When barium magnesium tantalate (space group P-3m1, No. 164) is calculated with r2SCAN, the phonon free energy at 50 K is 58 meV/atom, the phonon free energy at 100 K is 56 meV/atom, the phonon free energy at 200 K is 44 meV/atom, the phonon free energy at 298 K is 24 meV/atom, the phonon free energy at 600 K is -74 meV/atom and the phonon free energy at 1000 K is -261 meV/atom.